Calculated properties

HSE06-D3(BJ)//r2SCAN+rVV10 gives the reaction O-H* + SiH3(NiPr2) → O-SiH2(NiPr2)* + H2 (first ligand exchange) on α-cristobalite SiO2(101) with 4.9 single silanols per nm² (1.63 nm² cell) an energy of the slab's lowest unoccupied state relative to the vacuum level after reaction and removal of any gas-phase product of -0.89 eV.

HSE06-D3(BJ)//r2SCAN+rVV10 predicts that the etch step (*Si)SiH2(OH) + HCl(g) → *SiH + SiH2Cl(OH)(g) (HCl breaking the last Si-Si back bond) on Si(111), with one H on each top Si atom (1.15 nm² cell) (remark: its k-points omit Γ, so the gap may be too wide) has a slab LUMO energy vs. vacuum after reaction, with any gas-phase product removed of -3.45 eV.

r2SCAN+rVV10 gives the etch step (*Ge)2(*GeH)GeH + MeOH(g) → (*Ge)2(*GeH)Ge(OCH3) + H2(g) (MeOH replacing H) on Ge(100)-(2×1), with one H on each dimer atom (1.28 nm² cell) (remark: its k-points omit Γ, so the gap may be too wide) a slab LUMO energy vs. vacuum after reaction, with any gas-phase product removed of -3.62 eV.